Calculated properties

As measured, KN3 (I4/mcm) has an electronic permittivity of 2.3. Within PBEsol, on the structure from r²SCAN+rVV10, potassium azide (KN$_3$) (P4/mmm) is found to have a PBEsol high-frequency dielectric constant of 2.5.

Lu$_2$LiCsSe$_4$ (R-3m) was studied in PBEsol, on the structure from r²SCAN+rVV10, where its PBEsol high-frequency dielectric constant equals 6.5.

MnCN2 (P63/mmc) was studied in PBEsol, on the structure from HSE06, where its PBEsol high-frequency dielectric constant equals 7.15.

Within PBEsol, on the structure from r²SCAN, radium azide (Ra(N$_3$)$_2$) (C2/m) is found to have a PBEsol high-frequency dielectric constant of 2.9.